Calculated properties

- (110)-oriented tetragonal CrCs<sub>4</sub>Te<sub>4</sub> surface [#121], 21.2 Å thick film: PBEsol largest local magnetic moment (spin contribution) 2.198 Bohr magnetons
- (001)-oriented PbFCl-type NdSF surface, 13.6 Å thick film: r²SCAN (remark: doubtful: the cell isn't fully relaxed) largest local magnetic moment (spin contribution) 2.992 Bohr magnetons
- rhombohedral TiFeBiSrO<sub>6</sub> [#146]: r²SCAN (remark: not the ground state) largest local magnetic moment (spin contribution) 4.006 Bohr magnetons
- (010)-oriented monoclinic MnCaF<sub>6</sub> surface [#12], 8.6 Å thick film: LDA largest local magnetic moment (spin contribution) 2.778 Bohr magnetons
- (11-20)-oriented rhombohedral VLa<sub>2</sub>MgO<sub>6</sub> surface [#148], 11.1 Å thick film: PBEsol (remark: doubtful: the result may have an error that comes from the set-up or the analysis) largest local magnetic moment (spin contribution) 0.947 Bohr magnetons
- K2CuVS4 [Fddd], (100) surface, 5.3 Å film: r²SCAN largest local magnetic moment (spin contribution) 1.744 Bohr magnetons
- RbUAuSe3 [Cmcm]: r²SCAN largest local magnetic moment (spin contribution) 2.127 Bohr magnetons
- (110)-oriented monoclinic TiLiSi<sub>2</sub>O<sub>6</sub> surface [#15], 12.6 Å thick film: PBEsol largest local magnetic moment (spin contribution) 0.749 Bohr magnetons